First-principles data

AgMgRuF$_{6}$ in P$\bar{3}$1c
functional: r2SCAN shifted to the HSE06 gap
refractive index extrapolated to infinite wavelength: 1.59
ε$_{inf}$: 2.53
n(589 nm): 1.62
birefringence Δn at long wavelengths: 0.030
birefringence value (Δn) at λ = 589 nm: 0.029
direct optical absorption onset E$_{onset}$ at 1 μm⁻¹: 2.75 eV

Ti$_{2}$O(AsO$_{4}$)$_{2}$·H$_{2}$O in C2
functional: r2SCAN shifted to the HSE06 gap
refractive index extrapolated to infinite wavelength: 1.92
ε$_{inf}$: 3.67
n(589 nm): 1.96
birefringence Δn at long wavelengths: 0.039
birefringence value (Δn) at λ = 589 nm: 0.046
V$_{d}$: 27

NaBaBi in P-62m
functional: r2SCAN+rVV10 shifted to the HSE06 gap
refractive index extrapolated to infinite wavelength: 3.16
ε$_{inf}$: 9.99
n(589 nm): 4.01
birefringence Δn at long wavelengths: 0.028
birefringence value (Δn) at λ = 589 nm: 0.635
direct optical absorption onset E$_{onset}$ at 1 μm⁻¹: 1.14 eV

Y$_{2}$BeO$_{4}$ in Pnma
functional: r2SCAN shifted to the HSE06 gap
refractive index extrapolated to infinite wavelength: 1.83
ε$_{inf}$: 3.35
n(589 nm): 1.85
birefringence Δn at long wavelengths: 0.032
birefringence value (Δn) at λ = 589 nm: 0.033
V$_{d}$: 50

C$_{5}$H$_{4}$O$_{2}$S$_{3}$ in P2$_{1}$/c
functional: r2SCAN+rVV10 shifted to the HSE06 gap
refractive index extrapolated to infinite wavelength: 2.02
ε$_{inf}$: 4.08
n(589 nm): 2.21
birefringence Δn at long wavelengths: 0.108
birefringence value (Δn) at λ = 589 nm: 0.252
direct optical absorption onset E$_{onset}$ at 1 μm⁻¹: 2.57 eV

Ag5Sc2F12 in C2/m
functional: r2SCAN shifted to the HSE06 gap
refractive index extrapolated to infinite wavelength: 1.80
ε$_{inf}$: 3.26
n(589 nm): 1.81
birefringence Δn at long wavelengths: 0.179
birefringence value (Δn) at λ = 589 nm: 0.331
direct optical absorption onset E$_{onset}$ at 1 μm⁻¹: 1.71 eV

Rb$_{2}$MnU$_{3}$O$_{12}$ in R$\bar{3}$m
functional: r2SCAN+U shifted to the HSE06 gap
refractive index extrapolated to infinite wavelength: 2.11
ε$_{inf}$: 4.46
n(589 nm): 2.22
birefringence Δn at long wavelengths: 0.069
birefringence value (Δn) at λ = 589 nm: 0.081
V$_{d}$: 13

La$_{2}$HfO$_{5}$ in C2/c
functional: r2SCAN shifted to the HSE06 gap
refractive index extrapolated to infinite wavelength: 2.01
ε$_{inf}$: 4.05
n(589 nm): 2.05
birefringence Δn at long wavelengths: 0.033
birefringence value (Δn) at λ = 589 nm: 0.037
V$_{d}$: 40

TlCoCrCl6 in C2
functional: r2SCAN+U+rVV10 shifted to the HSE06 gap
refractive index extrapolated to infinite wavelength: 1.92
ε$_{inf}$: 3.68
n(589 nm): 1.98
birefringence Δn at long wavelengths: 0.016
birefringence value (Δn) at λ = 589 nm: 0.019
V$_{d}$: 18

SmEr$_{3}$S$_{6}$ in P2$_{1}$/m
functional: r2SCAN shifted to the HSE06 gap
refractive index extrapolated to infinite wavelength: 2.50
ε$_{inf}$: 6.24
n(589 nm): 2.67
birefringence Δn at long wavelengths: 0.025
birefringence value (Δn) at λ = 589 nm: 0.038
direct optical absorption onset E$_{onset}$ at 1 μm⁻¹: 2.49 eV

rubidium dibromoiodide (RbIBr$_{2}$) in P6$_{3}$/mmc
functional: r2SCAN+rVV10 shifted to the HSE06 gap
refractive index extrapolated to infinite wavelength: 1.76
ε$_{inf}$: 3.10
n(589 nm): 1.85
birefringence Δn at long wavelengths: 0.677
birefringence value (Δn) at λ = 589 nm: 0.840
direct optical absorption onset E$_{onset}$ at 1 μm⁻¹: 3.29 eV

Fr2K5O2Br3 in I4/mmm
functional: r2SCAN+rVV10 shifted to the HSE06 gap
refractive index extrapolated to infinite wavelength: 1.70
ε$_{inf}$: 2.91
n(589 nm): 1.79
birefringence Δn at long wavelengths: 0.099
birefringence value (Δn) at λ = 589 nm: 0.189
direct optical absorption onset E$_{onset}$ at 1 μm⁻¹: 2.22 eV

Sr2PtTiO6 in P21/c
functional: r2SCAN shifted to the HSE06 gap
refractive index extrapolated to infinite wavelength: 2.36
ε$_{inf}$: 5.57
n(589 nm): 2.48
birefringence Δn at long wavelengths: 0.012
birefringence value (Δn) at λ = 589 nm: 0.013
direct optical absorption onset E$_{onset}$ at 1 μm⁻¹: 2.84 eV

inverse spinel nickel cobaltite in Imma
functional: r2SCAN+U shifted to the HSE06 gap
refractive index extrapolated to infinite wavelength: 2.39
ε$_{inf}$: 5.73
n(589 nm): 2.53
birefringence Δn at long wavelengths: 0.057
birefringence value (Δn) at λ = 589 nm: 0.079
V$_{d}$: 14

CsPrZnTe$_{3}$ in Cmcm
functional: r2SCAN+rVV10 shifted to the HSE06 gap
refractive index extrapolated to infinite wavelength: 2.54
ε$_{inf}$: 6.46
n(589 nm): 2.89
birefringence Δn at long wavelengths: 0.175
birefringence value (Δn) at λ = 589 nm: 0.416
direct optical absorption onset E$_{onset}$ at 1 μm⁻¹: 2.18 eV

Co$_{2}$(PO$_{4}$)Cl in C2/c
functional: r2SCAN+U shifted to the HSE06 gap
refractive index extrapolated to infinite wavelength: 1.79
ε$_{inf}$: 3.19
n(589 nm): 1.81
birefringence Δn at long wavelengths: 0.047
birefringence value (Δn) at λ = 589 nm: 0.050
V$_{d}$: 43

Rb$_{2}$LaBiSe$_{4}$ in P2/m
functional: r2SCAN+rVV10 shifted to the HSE06 gap
refractive index extrapolated to infinite wavelength: 2.56
ε$_{inf}$: 6.55
n(589 nm): 2.84
birefringence Δn at long wavelengths: 0.229
birefringence value (Δn) at λ = 589 nm: 0.370
direct optical absorption onset E$_{onset}$ at 1 μm⁻¹: 2.69 eV

C$_{5}$H$_{5}$Br$_{5}$ in P2$_{1}$/c
functional: r2SCAN+rVV10 shifted to the HSE06 gap
refractive index extrapolated to infinite wavelength: 1.82
ε$_{inf}$: 3.31
n(589 nm): 1.85
birefringence Δn at long wavelengths: 0.075
birefringence value (Δn) at λ = 589 nm: 0.083
V$_{d}$: 36

Cu2B2SeS3 in C2
functional: r2SCAN shifted to the HSE06 gap
refractive index extrapolated to infinite wavelength: 2.73
ε$_{inf}$: 7.44
n(589 nm): 2.89
birefringence Δn at long wavelengths: 0.073
birefringence value (Δn) at λ = 589 nm: 0.088
direct optical absorption onset E$_{onset}$ at 1 μm⁻¹: 3.20 eV

AgCmTe$_{2}$ in P$\bar{4}$2$_{1}$m
functional: r2SCAN+rVV10 shifted to the HSE06 gap
refractive index extrapolated to infinite wavelength: 3.11
ε$_{inf}$: 9.70
n(589 nm): 4.01
birefringence Δn at long wavelengths: 0.075
birefringence value (Δn) at λ = 589 nm: 0.135
direct optical absorption onset E$_{onset}$ at 1 μm⁻¹: 1.92 eV

CsCuZnTe2 in Cmme
functional: r2SCAN+rVV10 shifted to the HSE06 gap
refractive index extrapolated to infinite wavelength: 2.41
ε$_{inf}$: 5.83
n(589 nm): 2.60
birefringence Δn at long wavelengths: 0.133
birefringence value (Δn) at λ = 589 nm: 0.203
direct optical absorption onset E$_{onset}$ at 1 μm⁻¹: 2.73 eV

Ge$_{5}$TeSe$_{4}$ in C2/m
functional: r2SCAN shifted to the HSE06 gap
refractive index extrapolated to infinite wavelength: 6.67
ε$_{inf}$: 44.5
n(589 nm): 6.23
birefringence Δn at long wavelengths: 0.278
birefringence value (Δn) at λ = 589 nm: 0.301
direct optical absorption onset E$_{onset}$ at 1 μm⁻¹: 0.56 eV

CaMn$_{6}$SiO$_{12}$ in I4$_{1}$/acd
functional: r2SCAN+U shifted to the HSE06 gap
refractive index extrapolated to infinite wavelength: 2.23
ε$_{inf}$: 4.96
n(589 nm): 2.41
birefringence Δn at long wavelengths: 0.034
birefringence value (Δn) at λ = 589 nm: 0.031
direct optical absorption onset E$_{onset}$ at 1 μm⁻¹: 2.39 eV

Rb$_{3}$CoO$_{3}$ in P6$_{3}$/m
functional: r2SCAN+U shifted to the HSE06 gap
refractive index extrapolated to infinite wavelength: 1.70
ε$_{inf}$: 2.89
n(589 nm): 1.75
birefringence Δn at long wavelengths: 0.158
birefringence value (Δn) at λ = 589 nm: 0.195
V$_{d}$: 18